DFT results

BaSrCa2Zn4Ge4 in C2/m, on the lattice of BaSrCa2Zn4Sn4 by BEEF-vdW (remark: doubtful) -> density of states within about 0.4 eV of the Fermi level 0.204 states/eV per atom
Ni9AlSn2 in P4/mmm, on the lattice of Pt9AlSn2 by DFT (PBEsol) -> density of states within about 0.4 eV of the Fermi level 1.413 states/eV per atom, spin polarisation near the Fermi level -14.92 %, largest spin moment on one atom 0.346 μB
Hf2Sn3Te10 in P-3m1, No. 164, biaxially strained by +2% in the (0001) plane by r²SCAN+D3(BJ) -> density of states within about 0.4 eV of the Fermi level 0.286 states/eV per atom, energy relative to the unstrained cell 6.026 meV/atom, mean in-plane stress, positive in tension 1.484 GPa
ZrTa2Fe3 in P4/mmm, spins alternating (100) planes by DFT (r2SCAN) -> density of states within about 0.4 eV of the Fermi level 0.731 states/eV per atom, largest spin moment on one atom 1.568 μB, energy relative to the ferromagnetic start -2.60 meV per Fe atom
dinickel nitride in Pbcn, No. 60, lattice parameters set to Mn2N values by DFT (PBEsol) -> density of states within about 0.4 eV of the Fermi level 0.922 states/eV per atom
HgPbSe4Sn2 in P2/m, No. 10 by DFT (r2SCAN) -> density of states within about 0.4 eV of the Fermi level 0.270 states/eV per atom
Co6CrW in Pmm2, No. 25 by DFT (PBEsol) (remark: doubtful) -> density of states within about 0.4 eV of the Fermi level 1.056 states/eV per atom, spin polarisation near the Fermi level -10.54 %, largest spin moment on one atom 0.757 μB
Mo3N6V2Zr in P3m1, No. 156 by DFT (r2SCAN) -> density of states within about 0.4 eV of the Fermi level 0.440 states/eV per atom
CHf2Mn2Si2 in I4/mmm, No. 139, (001)-layered antiferromagnetic order by hybrid DFT (HSE06) -> density of states within about 0.4 eV of the Fermi level 0.332 states/eV per atom, largest spin moment on one atom 1.582 μB
In5Ga3P8 in C2/m by DFT (r2SCAN) -> density of states within about 0.4 eV of the Fermi level 0.430 states/eV per atom
Ba3CuFe2O8 in Pmmm, No. 47 by DFT (r2SCAN) -> density of states within about 0.4 eV of the Fermi level 0.169 states/eV per atom, spin polarisation near the Fermi level 23.53 %, largest spin moment on one atom 3.512 μB
InSb4Te7 in P-3m1, No. 164 by DFT (PBEsol) -> density of states within about 0.4 eV of the Fermi level 0.260 states/eV per atom
AsLa4Se7 in P-4m2, No. 115 by hybrid DFT (HSE06) -> density of states within about 0.4 eV of the Fermi level 0.137 states/eV per atom
Co9FeZn2 in P4/mmm, No. 123 by DFT (PBEsol) -> density of states within about 0.4 eV of the Fermi level 1.317 states/eV per atom, spin polarisation near the Fermi level -61.44 %, largest spin moment on one atom 2.324 μB
ordered NbMo0.5W0.5Se4 in Pm, No. 6, biaxially strained by -1% in the (001) plane by GFN1-xTB (tight binding) (remark: doubtful: it relaxed to a cell whose proportions differ from the given one's by over 8%) -> density of states within about 0.4 eV of the Fermi level 0.606 states/eV per atom, energy relative to the unstrained cell 1.319 meV/atom, mean in-plane stress, positive in tension -1.485 GPa
Nb11Ta in Cmmm, No. 65, under 6 GPa pressure by r²SCAN+D3(BJ)-ATM -> density of states within about 0.4 eV of the Fermi level 1.313 states/eV per atom
Ti2TaMoGeSi in Pm, +2.4% shear strain between [001] and [010] by MS0 -> density of states within about 0.4 eV of the Fermi level 0.642 states/eV per atom
ReS2Te2W in Cm, No. 8, under 4 GPa pressure by HSE06+D3(BJ) -> density of states within about 0.4 eV of the Fermi level 0.118 states/eV per atom
As5Ce in P21/m, No. 11, under 3 GPa pressure by DFT (PBEsol) -> density of states within about 0.4 eV of the Fermi level 1.561 states/eV per atom, largest spin moment on one atom 0.271 μB
BiO2 in P42/mnm, started as Imma by optB88-vdW -> density of states within about 0.4 eV of the Fermi level 0.385 states/eV per atom, energy relative to the rutile structure -0.35 meV/atom
Sn3Ge2Si in P3m1, -1.5% biaxial strain in the (0001) plane by hybrid DFT (HSE06) -> density of states within about 0.4 eV of the Fermi level 0.095 states/eV per atom
HfMo3Cr2N6 in P3m1 by optB88-vdW -> density of states within about 0.4 eV of the Fermi level 0.572 states/eV per atom
FeNb2Ta3 in Cmmm, No. 65, without spin polarization by r²SCAN+rVV10 -> density of states within about 0.4 eV of the Fermi level 0.884 states/eV per atom
HfS4Se2Sn3Te2 in Cm, No. 8, biaxially strained by -1.6% in the (001) plane by r²SCAN+D3(BJ) -> density of states within about 0.4 eV of the Fermi level 0.194 states/eV per atom, energy relative to the unstrained cell 2.686 meV/atom, mean in-plane stress, positive in tension -0.991 GPa